ordered In<sub>0.25</sub>Ga<sub>0.5</sub>Al<sub>0.25</sub>As in No. 6, neutral Al vacancy, 32-atom cell
functional: DFT (r2SCAN)
calculated largest eigenvalue gap in the neighborhood of the Fermi level: 0.483 eV
calculated highest occupied to lowest unoccupied eigenvalue gap: 0.000 eV

LiZnCl<sub>3</sub> in No. 12
functional: r2SCAN+D4
calculated largest eigenvalue gap in the neighborhood of the Fermi level: 5.051 eV
calculated highest occupied to lowest unoccupied eigenvalue gap: 5.051 eV